Calculated properties

r2SCAN meta-GGA gives the (10$\bar{1}$1) surface plane of alpha-Ga$_2$O$_3$ a surface energy of 1.6 J/m^2. r2SCAN+rVV10 gives CoIn$_{24}$Si$_{11}$S$_{36}$ [P1] an enthalpy of formation of -0.6 eV/atom. r2SCAN+rVV10 gives orthorhombic LaYO3 [Pnma] a magnetization M of 0.0 μ_B/atom. HSE06 hybrid DFT predicts that In$_2$Ti$_2$O$_7$ [C2/m] has a calculated band gap of 4.9 eV. r2SCAN+rVV10 predicts that ScZrN$_2$ [R$\bar{3}$m] has an enthalpy of formation of -2.2 eV/atom. r2SCAN+rVV10 gives Cs3Ca2Cl7 [I4/mmm] an enthalpy of formation of -2.6 eV/atom. r2SCAN meta-GGA predicts that the (001) surface plane of Eu$_2$Ge [Pnma] (remark: on (001), with the saddle 0.02 eV below the gas) has a r²SCAN barrier height E$_b$ for dissociative chemisorption of gaseous NH$_3$ of 0.00 eV. RPBE gives the (110) surface plane of full-Heusler Co$_2$TiGe an energy of hydrogen adsorption with the revised Perdew–Burke–Ernzerhof (RPBE) functional of -0.67 eV, an energy of sulfur adsorption with the revised Perdew–Burke–Ernzerhof (RPBE) functional of -2.576 eV and a DFT-RPBE ΔΔE_ads(H − S) of 1.91 eV. r2SCAN+rVV10 predicts that Ba2GaGe [Amm2] has an incompressibility of 30 GPa. r2SCAN+rVV10 predicts that anti-Ruddlesden-Popper Ca$_4$Sb$_2$O [I4/mmm] has a mass per unit volume of 3.95 g/cc, an energy relative to competing phases of -74 meV/atom and an energy of cohesion of 4.35 eV/atom. r2SCAN meta-GGA predicts that Ta$_3$O$_2$ [P4/mmm] has a volume per atom of 14 Å³ per atom. r2SCAN meta-GGA predicts that the (100) surface plane of Mg$_4$As$_2$S [I$\bar{4}$2d] has a surface energy of 0.5 J/m^2. G0W0@r2SCAN (with r2SCAN's spin-orbit coupling added) gives Hg$_3$In$_2$Se$_5$S [R3] a smallest direct bandgap in single-shot GW (G₀W₀) with spin–orbit effects of 1.04 eV and a calculated G0W0+SOC direct–fundamental gap difference of 0.00 eV. r2SCANh gives BaHg$_{12}$Cd$_{11}$O$_{24}$ [C2/m] (nonmagnetic calculation) a mass per unit volume of 8.77 g/cc. r2SCAN meta-GGA predicts that CaFe$_4$Al$_8$ [I4/mmm] has a magnetization M of 0.6 μ_B/atom. r2SCAN+rVV10 predicts that the (221) surface plane of ScNbRu$_2$ [Fm$\bar{3}$m] has a WF of 3.8 eV.